Simulation summary

2H-AlN, Ca_{Al}–Zn_{Al} complex, charge +1, spin 3/2, about Cs symmetry, nucleus: Al with 4 N at 1.86 to 1.90 Å, 1.9 Å from the atom with the most spin, mean of 2 alike, the lower in isotropic coupling's size of 2 such / PBEsol on HSE06 geometries (remark: a state with opposed spins is lower; the ground state is unsure; the isotropic part lacks core polarization) / a_iso(²⁷Al) -5.97 MHz / b(²⁷Al) = (A∥ − A_iso)/2 0.19 MHz
α-Al2O3 [R-3c], Ca on Al's site next to Ga on Al's site, charge 0, spin 1/2, about C1 symmetry, nucleus: Al with 6 O at 1.84 to 1.95 Å, 1.95 Å from the atom with the most spin / hybrid DFT (HSE06) (remark: the isotropic part lacks core polarization) / a_iso(²⁷Al) -11.7 MHz / b(²⁷Al) = (A∥ − A_iso)/2 2.19 MHz